Calculated properties

Compound & Symmetry & Case & Theory & Volume [Å³ per atom] \\
\hline
YRu2O5 (yttrium ruthenium oxide) & P-1 & nonmagnetic calculation & r²SCAN+rVV10 & 11 \\
Ba3RuP3 (barium ruthenium phosphide) & P1 & - & r²SCAN & 28 \\
Lu2RuO6 (lutetium ruthenium oxide) & P-1 & - & r²SCAN & 12 \\
V3W2B4C3 & P-6m2 & - & r²SCAN & 9 \\
HfMo2O6 & Pbcn & - & r²SCAN & 11 \\
AuNbSe4 (gold niobium selenide) & P21/c & - & r²SCAN+rVV10 & 22 \\
Mo2CoNiPt3 intermetallic & Cmcm & - & r²SCAN & 14 \\
Pb6CuTi5O17 (lead copper titanium oxide) & P4mm & - & r²SCAN+rVV10 & 13 \\
YNbPd2Se5 (yttrium niobium palladium selenide) & P3 & - & r²SCAN+rVV10 & 23 \\
Mg2Rh2O5 (magnesium rhodium oxide) & Cmcm & - & r²SCAN & 10 \\
CdGaAlS4 (cadmium gallium aluminum sulfide) & I-4 & - & HSE06 & 23 \\
Ti2MnIn intermetallic & Fm-3m & - & r²SCAN & 17 \\